Crystal  Symmetry  Functional  Bulk modulus [GPa]
Y3Pd4Ge4  Immm  r²SCAN  121
Hf2ZrN  Pnna, #52  r²SCAN  147